With r2SCAN+rVV10, we obtain for PdTe2Cl6 (P-1) a shear modulus of 7 GPa and an E-modulus of 19 GPa.